First-principles data

Within r2SCAN+rVV10, F-43m CdS(110) on Pnma PbBi2S4(001) is found to have a work of separation of 0.554 J/m², a shortest distance across of 2.52 Å and an interface dipole of 0.255 eV.

Within r2SCAN+rVV10 with HSE06 band edges, Pnma TiSi(001) on P63mc CdS(11-20) (remark: this method failed a lab check: a barrier's change between two metals on one substrate) is found to have an electron barrier of -0.0177 eV and a hole barrier of 2.21 eV.